Simulation summary

With DFT-r2SCAN, we obtain for BaPa2O6 [P-3m1] an O 2p orbital occupancy per atom of 4.7 and a DOS-weighted average of E − E$_{VBM}$ over occupied O 2p states of -1.70 eV. Calculations on Cl8 Pa1 Rb1 Tl2 [P2/m] with r²SCAN+rVV10 yield a Pa 5f orbital occupancy per atom of 1.6, a DOS-weighted average of E − E$_{VBM}$ over occupied Pa 5f states of -2.48 eV, a Cl 3p orbital occupancy per atom of 5.3 and a DOS-weighted average of E − E$_{VBM}$ over occupied Cl 3p states of -2.38 eV.